Computed values

We ran r²SCAN on an In atom (neighbours O at 2.11, 2.15, 2.18, 2.19, 2.20 and 2.30 Å; nearest metal In at 3.16 Å; 5.14 Å from the defect) at an O vacancy holding one H (charge 0; as H on metal; the missing O was bonded to 2 In and 1 Ga; nearest metals In at 2.1 Å, Ga at 2.2 Å, In at 2.4 Å, Zn at 3.8 Å and In at 3.9 Å) in amorphous InGaZnO_x (In/Ga/Zn molar ratio 10/1/1) (remark: not checked against measurements; a learned potential made the glass; it may ionize in a larger cell; this method's Ga and In couplings were 30 to 70% too small in two measured radicals; the isotropic part lacks core polarization; this form is never the stable one in HSE06) and found that its isotropic ¹¹⁵In hyperfine coupling is 62.5 MHz, its principal ¹¹⁵In hyperfine value (smallest in size) is 61.2 MHz, its principal ¹¹⁵In hyperfine value (middle in size) is 61.8 MHz and its principal ¹¹⁵In hyperfine value (largest in size) is 64.5 MHz.